Calculated properties

Formula & Symmetry & Case & Functional & Remark & ΔHf [eV atom⁻¹] \\
\hline
BeZnSn₂As₄ & No. 121 & - & r²SCAN & - & -0.26 \\
AgBSe₂ & No. 15 & - & r2SCAN+D4 & doubtful: it includes the strain energy of another functional's geometry & -0.10 \\
MoPt₃S₈ & No. 12 & - & MACE-MPA-0 (machine-learned potential) & doubtful: it includes the strain energy of another functional's geometry & -0.32 \\
WCrPd₆ & No. 25 & - & r²SCAN & - & -0.10 \\
Hg4SSe3 & Amm2 & - & GGA-PBEsol & - & -0.19 \\
TaNbGaC & No. 6 & - & r²SCAN & - & -0.62 \\
NaLiCrO₄ & No. 82 & - & r²SCAN & - & -2.03 \\
Ta2Ru & P-3m1 & - & r²SCAN & - & -0.33 \\
Ba₃IrO₅ & No. 71 & - & vdW-DF-C09 & doubtful: it includes the strain energy of another functional's geometry & -2.51 \\
Ti₂Ge & No. 140 & - & PET-MAD-S 1.6 (machine-learned potential) & - & -0.60 \\
Ni₃Bi & No. 139 & - & DFT-LDA & - & 0.12 \\
TaNb₂Mo₃ & No. 139 & 67% unlike-species pairs, I4/mmm ordering & r2SCAN+SOC & doubtful: it includes the strain energy of another functional's geometry & -0.16 \\